Simulation summary

Compound; Space group; Functional; ΔEf [eV per atom]; expt.
rhombohedral AuNbF6; R-3, No. 148; r2SCAN; -2.60; -
monoclinic Sc2Zr3N4; C2/m, No. 12; r2SCAN; -1.83; -
Lu12Ta3WO28; P1; r2SCAN; -3.58; -
rhombohedral AgSbTe2; -; r2SCAN+rVV10; -0.10; AgSbTe2 (Fm-3m): formation enthalpy = -44.5 kJ/mol (298 K, EMF)
B2 FeCo; -; r2SCAN; -0.22; -
MnV2O5; Cmcm; r2SCAN+U; -2.37; -
tetragonal PuAl2Ge; P4/mmm, No. 123; r2SCAN; -0.43; -
Cu2Si; P-62m; r2SCAN; 0.03; -
Zn2Ti3O8; P4332; HSE06; -2.71; -
tetragonal MgZnSnO4; P4122, No. 91; r2SCAN; -2.15; -
rhombohedral Sr2IrAl; R3m, No. 160; r2SCAN; -0.49; -
rhombohedral BaSn2P2; R-3m, No. 166; r2SCAN+rVV10; -0.61; -